Calculated properties

Within rev-vdW-DF2, KCuO (space group Cmcm) is found to have a formation energy from the elements of -1.1 eV/atom.
PbGe3Se4 (space group Pm) was studied in r2SCAN, where its conduction-band density of states effective mass equals 0.79 m0, its electron effective mass in the lightest direction equals 0.10 m0, its effective electron mass mn* in the direction of largest mass equals 1.16 m0, its interband spacing to the next-higher band at the electron band edge equals 1.69 eV, its hole DOS mass equals 1.57 m0 and its hole effective mass in the lightest direction equals 0.40 m0.
Within evGW0, BaPbTi2O6 (space group R3m) is found to have a calculated electronic band gap of 4.5 eV.
NbPtGe (space group Pnma) was studied in PBEsol, where its spin polarization of the current (negative for minority spin) equals 0.0 % and its largest plasma frequency divided by the smallest equals 1.11.
Within r2SCAN, LiMgAgSn (space group F-43m) is found to have a calculated electronic band gap of 0.0 eV.
ZnIBr (space group Pmmn) was studied in r2SCAN+D4, where its magnetization M equals 0.0 μB per atom.
Within r2SCAN+rVV10, NaBaAs (space group P-62m) is found to have a magnetization M of 0.0 μB per atom.
Within HSE06, SnTe (space group Cmcm) is found to have a calculated lowest direct bandgap of 0.86 eV. In the lab, SnTe (Fm-3m) shows a band gap of 0.18 eV.